{"compound": "clean Al(111)", "system": "ordered monolayer of the phosphonic acid C11H23O3P (R-PO(OH)2 → RPO3H* + ½ H2, R = undec-10-enyl), 1-molecule cell, 4.84 molecules/nm²", "method": "rev-vdW-DF2", "remark": "this kind of calculation missed its lab check; such changes were mostly too negative; a thicker slab binds a little more weakly", "work function shift relative to the uncoated surface [eV]": -1.74}
{"compound": "bare rutile GeO2(110)", "system": "ordered monolayer of the alcohol C10H5F17O (R-OH → RO* + H*, R = 1H,1H,2H,2H-perfluorodecyl, H* on a surface anion), 3.74 molecules per nm², 2 per cell", "method": "BEEF-vdW on rev-vdW-DF2 geometries", "remark": "this kind of calculation missed its lab check; sensitive to the slab's thickness; such changes were mostly too negative; protons moved, so the layer isn't quite the equation's product", "ΔWF upon coating (vacuum-level offset, band bending not included) [eV]": -0.73}
{"compound": "bare RuAl(110)", "system": "ordered monolayer of the phosphonic acid C7H9O3P (R-PO(OH)2 → RPO3H* + ½ H2, R = benzyl), 3.19 molecules per nm², 2 per cell", "method": "optB88-vdW on rev-vdW-DF2 geometries", "remark": "this kind of calculation missed its lab check; r2SCAN+rVV10's magnetism here may be an artefact; such changes were mostly too negative; noisy by about 0.05 eV", "work function shift relative to the uncoated surface [eV]": -1.48}
{"compound": "rutile SnO2, clean (110) surface", "system": "ordered monolayer of the phosphonic acid C6H2F5O3P (R-PO(OH)2 → RPO3H* + H*, R = pentafluorophenyl, H* on a surface anion), 2-molecule cell, 1.86 molecules/nm²", "method": "r2SCAN+rVV10 on rev-vdW-DF2 geometries", "remark": "this kind of calculation missed its lab check; sensitive to the slab's thickness; such changes were mostly too negative; protons moved, so the layer isn't quite the equation's product", "ΔWF upon coating (vacuum-level offset, band bending not included) [eV]": -0.07}